Computed values

hexagonal Cu3Zr(0001) surface [P63/mmc, no. 194], thickness t = 4.2 Å by r2SCAN+SOC (remark: doubtful) => electronic DOS in a window of about ±0.2 eV centered on the Fermi energy 0.918 states/eV per atom
rhombohedral Au3Sr(11-20) surface [R-3m, no. 166], thickness t = 7.0 Å by HSE06 => electronic DOS in a window of about ±0.2 eV centered on the Fermi energy 0.232 states/eV per atom
trigonal Y3PSe2(11-20) surface [P-3m1, no. 164], thickness t = 8.0 Å by PBEsol => electronic DOS in a window of about ±0.2 eV centered on the Fermi energy 0.526 states/eV per atom
hexagonal BiIn(11-20) surface [P-6m2, no. 187], thickness t = 8.6 Å by r2SCAN (remark: doubtful) => electronic DOS in a window of about ±0.2 eV centered on the Fermi energy 0.486 states/eV per atom